{"formula": "Ge(100)-(2×1), with one H on each dimer atom versus amorphous SiO2 with 4.1 OH per nm²", "case": "initial uptake of SnCl4 with no inhibitor, precursor at 10 Pa", "xc": "transition-state theory on r2SCAN+rVV10 (no better than guessing on published processes)", "remark": "this method missed its lab check on sticking probabilities; first steps on ideal surfaces, not a film's selectivity; one patch of a glass that a learned potential made; the slab has a lower form; this approach missed its lab check on selectivity; uptake on H-terminated Ge is rough; uptake on SiO2 may be too low", "log10 relative uptake rate (H-terminated Ge vs. SiO2, 400 °C)": -4.1, "log10 relative uptake rate (H-terminated Ge vs. SiO2, 550 °C)": -3.1}